* monoclinic ZrO2, space group P21/c, with Ti substituted on 6.25% of the cation sublattice, clamped to the polar phase's (001) plane at +1% biaxial strain, in its own lowest orientation, one quasi-random Zr30Ti2O64 cell: r2SCAN (remark: not checked against measurements) pseudocubic lattice parameter, shortest axis 5.103 angstrom, middle pseudocubic lattice parameter 5.248 angstrom, longest pseudocubic axis 5.341 angstrom
* antipolar orthorhombic (Pbca) HfO2 with Dy on 12.5% of the cation sites and compensating vacancies on 3.12% of the O sites, stress-free, one quasi-random Hf28Dy4O62 cell: r2SCAN+rVV10 (remark: not checked against measurements) pseudocubic lattice parameter, shortest axis 5.043 angstrom, middle pseudocubic lattice parameter 5.111 angstrom, longest pseudocubic axis 5.247 angstrom
* tetragonal (P42/nmc) ZrO2 with Si on 6.25% of the cation sites, clamped to the polar phase's (001) plane at 0% biaxial strain, in its own lowest orientation, one quasi-random Zr30Si2O64 cell: r2SCAN (remark: not checked against measurements; the tetragonal cell is distorted, and is tetragonal only on average) pseudocubic lattice parameter, shortest axis 5.060 angstrom, middle pseudocubic lattice parameter 5.068 angstrom, longest pseudocubic axis 5.328 angstrom
* m-HfO2 (P21/c), clamped to the polar phase's (011) plane at -2% biaxial strain, in its own lowest orientation: r2SCAN (remark: not checked against measurements) pseudocubic lattice parameter, shortest axis 5.126 angstrom, middle pseudocubic lattice parameter 5.142 angstrom, longest pseudocubic axis 5.384 angstrom
* charge-compensated Gd-doped tetragonal ZrO2 (P42/nmc) with Gd on 18.8% of cation sites and vacancies on 4.69% of O sites, stress-free, one quasi-random Zr26Gd6O61 cell: PBEsol (remark: not checked against measurements; nearer to cubic than to tetragonal) pseudocubic lattice parameter, shortest axis 5.138 angstrom, middle pseudocubic lattice parameter 5.146 angstrom, longest pseudocubic axis 5.146 angstrom
* P21/c-phase ZrO2 with 3.12% of cation sites Al, 3.12% of cation sites Gd and 1.56% of O sites vacant to compensate charge, stress-free, one quasi-random Zr30AlGdO63 cell: r2SCAN+rVV10 (remark: not checked against measurements) pseudocubic lattice parameter, shortest axis 5.141 angstrom, middle pseudocubic lattice parameter 5.223 angstrom, longest pseudocubic axis 5.281 angstrom
* tetragonal (P42/nmc) HfO2 with Si on 6.25% of the cation sites and uncompensated vacancies on 1.56% of the O sites, stress-free, one quasi-random Hf30Si2O63 cell: LDA (remark: not checked against measurements; the tetragonal cell is distorted, and is tetragonal only on average) pseudocubic lattice parameter, shortest axis 4.984 angstrom, middle pseudocubic lattice parameter 4.994 angstrom, longest pseudocubic axis 5.113 angstrom
* monoclinic HfO2, space group P21/c, doped with erbium (6.25% of cation sites) and containing 1.56% compensating oxygen vacancies, clamped to the polar phase's (001) plane at +2% biaxial strain, in its own lowest orientation, one quasi-random Hf30Er2O63 cell: r2SCAN+rVV10 (remark: not checked against measurements) pseudocubic lattice parameter, shortest axis 5.132 angstrom, middle pseudocubic lattice parameter 5.143 angstrom, longest pseudocubic axis 5.349 angstrom